First-principles data

At the r2SCAN+rVV10 level, Cu3In3O8 (P21/c) shows a modulus of elasticity in shear of 56 GPa and an E of 149 GPa. At the r²SCAN level, CoPdSn₄ (No. 123) shows a modulus of elasticity in shear of 36 GPa and an E of 96 GPa. At the r2SCAN+U level, CuFeGaO4 (Imma) shows a modulus of elasticity in shear of 73 GPa and an E of 192 GPa. At the r²SCAN level, V2IrC (P63/mmc) shows a modulus of elasticity in shear of 160 GPa and an E of 405 GPa. According to r²SCAN, Zr2Ti2C3 (C2/m) has a modulus of elasticity in shear of 140 GPa and an E of 336 GPa. At the r2SCAN+rVV10 level, K₂LiAlAs₂ (No. 72) shows a modulus of elasticity in shear of 19 GPa and an E of 48 GPa. According to r2SCAN+U+rVV10, SrMn5Br12 (C2/m) has a modulus of elasticity in shear of 11 GPa and an E of 27 GPa. At the r²SCAN level, Zr₂AgCd (No. 99) shows a modulus of elasticity in shear of 42 GPa and an E of 111 GPa. According to r2SCAN+U, Ca₃Cu₂(AsO₄)₄ (No. 1) has a modulus of elasticity in shear of 18 GPa and an E of 48 GPa. According to r2SCAN+rVV10, Ti₁₀Sn₃Sb₃ (No. 189) has a modulus of elasticity in shear of 42 GPa and an E of 113 GPa. According to r2SCAN+U, Mg₃₀FeNbO₃₂ (No. 123) has a modulus of elasticity in shear of 126 GPa and an E of 301 GPa. At the r2SCAN+rVV10 level, CaSb₄Te₇ (No. 164) shows a modulus of elasticity in shear of 20 GPa and an E of 50 GPa. At the r²SCAN level, Ca₃PdSi₃ (No. 63) shows a modulus of elasticity in shear of 44 GPa and an E of 109 GPa. At the r2SCAN+rVV10 level, Ba₃Sn₄Bi (No. 36) shows a modulus of elasticity in shear of 19 GPa and an E of 48 GPa. At the r2SCAN+U level, NaMgVO4 (Cmcm) shows a modulus of elasticity in shear of 48 GPa and an E of 123 GPa. At the r²SCAN level, Rb₂PtC₂ (No. 164) shows a modulus of elasticity in shear of 18 GPa and an E of 46 GPa. At the r²SCAN level, Sc3As2Te (C2/m) shows a modulus of elasticity in shear of 55 GPa and an E of 135 GPa. According to r²SCAN, Sr₂RhO₄ (distrontium rhodate) (No. 139) has a modulus of elasticity in shear of 70 GPa and an E of 180 GPa. According to r²SCAN, NaWO₃ (No. 221) has a modulus of elasticity in shear of 114 GPa and an E of 294 GPa. At the r²SCAN level, TaZn₂Ga (No. 123) shows a modulus of elasticity in shear of 90 GPa and an E of 225 GPa. At the r²SCAN level, La₆Fe₉Al₄As (No. 140) shows a modulus of elasticity in shear of 28 GPa and an E of 74 GPa. At the r²SCAN level, ordered Mg₀.₅Zn₀.₅Se₀.₅S₀.₅ (No. 156) shows a modulus of elasticity in shear of 23 GPa and an E of 62 GPa. Measurements on ZrN (Fm-3m) find a shear modulus of 157 GPa (cubic rocksalt) and a Young's modulus of 510 GPa (fcc). According to r²SCAN, B1 zirconium mononitride has a modulus of elasticity in shear of 157 GPa and an E of 392 GPa. At the r²SCAN level, Au₄SiO₄ (No. 86) shows a modulus of elasticity in shear of 15 GPa and an E of 44 GPa. According to r²SCAN, Mg₅Pd₂In₄ (No. 55) has a modulus of elasticity in shear of 26 GPa and an E of 69 GPa. According to r2SCAN+rVV10, CsPO₃ (cesium metaphosphate) (No. 14) has a modulus of elasticity in shear of 12 GPa and an E of 31 GPa. At the r²SCAN level, Mg2Pd7Hg3 (I4/mmm) shows a modulus of elasticity in shear of 41 GPa and an E of 111 GPa. According to r2SCAN+U, FeGeSbO₆ (No. 102) has a modulus of elasticity in shear of 118 GPa and an E of 301 GPa. At the r²SCAN level, Ni₂TiSi (No. 194) shows a modulus of elasticity in shear of 105 GPa and an E of 267 GPa. According to r2SCAN+rVV10, inverse spinel zinc orthostannate (No. 74) has a modulus of elasticity in shear of 65 GPa and an E of 173 GPa. According to r²SCAN, Na₂CdTeS (No. 156) has a modulus of elasticity in shear of 14 GPa and an E of 37 GPa. According to r²SCAN, Ti₄Al₂CO (No. 164) has a modulus of elasticity in shear of 111 GPa and an E of 269 GPa.